Calculated properties

Q: What does r2SCAN+rVV10 give for amorphous Hf54Mg38Sr8 oxynitride with 6% N (remark: a learned potential made the glass)?
A: The average Z*(Hf) is 4.68 e, the average Z*(Mg) is 2.10 e, the average Z*(N) is -2.87 e, the average Z*(O) is -2.33 e and the average Z*(Sr) is 2.60 e.

Q: What does r2SCAN+rVV10 give for a-(Li2O)0.477(B2O3)0.523 (remark: a learned potential made the glass)?
A: The average Z*(B) is 2.12 e, the average Z*(Li) is 1.05 e and the average Z*(O) is -1.56 e.

Q: What does r2SCAN+rVV10 give for a-Al2O3-HfO2-MgO (molar ratio 44.9:34.8:20.3) (remark: a learned potential made the glass)?
A: The average Z*(Al) is 2.83 e, the average Z*(Hf) is 4.48 e, the average Z*(Mg) is 2.11 e and the average Z*(O) is -2.01 e.

Q: What does r2SCAN+rVV10 give for a-SiO2-P2O5 (molar ratio 86.4:13.6) (remark: a learned potential made the glass)?
A: The average Z*(O) is -1.58 e, the average Z*(P) is 3.41 e and the average Z*(Si) is 3.33 e.